r2SCAN+SOC gives the (001) face of Pd2Mg (Pnma, no. 62) (thickness t = 12.2 Å) a work function Φ of 4.1 eV.

hybrid DFT (HSE06) gives the (100) face of Mo4W2Nb (Fmmm, no. 69) (thickness t = 4.7 Å) a work function Φ of 3.9 eV.

BEEF-vdW predicts that the (001) face of PdIr8 (I4/mmm, no. 139) (thickness t = 5.7 Å) has a work function Φ of 5.6 eV.

MS1 predicts that the (100) surface of VPt7 (I4/mmm) (9.7 Å film) has a work function Φ of 5.4 eV.

DFT (PBEsol) gives the (100) face of NpAs2 (neptunium diarsenide) (P4/nmm, no. 129) (thickness t = 5.9 Å) a work function Φ of 3.9 eV.

hybrid DFT (HSE06) predicts that a (11-20)-oriented film of InNbS2 (roughly 8 Å in thickness, outermost Nb sites occupied by V) has a work function Φ of 4.6 eV.

DFT (r2SCAN) gives the (010) face of MoV3 (Cmcm, no. 63) (thickness t = 16.8 Å) a work function Φ of 4.7 eV.

hybrid DFT (HSE06) gives the (001) face of Ga3La (C2/m, no. 12) (thickness t = 6.9 Å) a work function Φ of 4.1 eV.

r2SCAN+D3(BJ)-ATM+SOC predicts that the (10-10) surface of TaMo5 (P-3m1) (7.7 Å film) has a work function Φ of 4.2 eV.

DFT (r2SCAN) gives a neutral V-on-Se antisite in a sheet of VSe2 (36-atom cell) (remark: doubtful) a work function Φ of 5.3 eV.

DFT (PBEsol) gives the (010) face of Sc4NS (C2/m, no. 12) (thickness t = 8.4 Å) a work function Φ of 3.1 eV.

rev-vdW-DF2 gives the (110) face of Nb2HfCN2 (I4mm, no. 107) (thickness t = 8.9 Å) a work function Φ of 3.4 eV.

DFT (r2SCAN) predicts that the (11-20) face of FeZrSb (P6_3mc, no. 186) (thickness t = 6.5 Å) (remark: doubtful) has a work function Φ of 4.0 eV.

DFT (LDA) predicts that Ta substituting for Te in a sheet of TeSe2 (1 in 16) (remark: doubtful) has a work function Φ of 5.1 eV.

DFT (r2SCAN) predicts that the (100) face of CoScC2 (P4/nmm, no. 129) (thickness t = 11.6 Å) has a work function Φ of 3.9 eV.

DFT (PBEsol) predicts that the (110) face of NbTi (P4/nmm, no. 129) (thickness t = 4.6 Å) has a work function Φ of 4.5 eV.

DFT (r2SCAN) gives a (010) film of TaW2Mo (about 11 Å thick (on the ordered crystal's own axes), with Nb for the outermost Mo) a work function Φ of 4.8 eV.

rVV10 predicts that the (11-20) face of Al3AgTi2 (P3m1, no. 156) (thickness t = 8.7 Å) has a work function Φ of 3.9 eV.

DFT (PBEsol) gives the (0001) surface of SnTe2 (P-3m1) (22.8 Å film) a work function Φ of 5.0 eV.

SCAN+rVV10 predicts that a nanosheet of TaHf2S4Se2 (C2/m, no. 12) (3-layer-thick film) has a work function Φ of 5.3 eV.

hybrid DFT (HSE06) predicts that the (100) face of CuRhCa3 (Pmmn, no. 59) (thickness t = 12.6 Å) has a work function Φ of 3.0 eV.

MS-PBEl predicts that the (100) face of SnPd2BaSb (P4/nmm, no. 129) (thickness t = 4.7 Å) has a work function Φ of 3.5 eV.

DFT (r2SCAN) gives the (10-11) surface of Ti7Ni6 (R-3m) (4.1 Å film) a work function Φ of 4.0 eV.

rMS-RPBEl predicts that a (110) film of ScAuZnAl (about 9 Å thick, with Hg for the outermost Zn) has a work function Φ of 4.1 eV.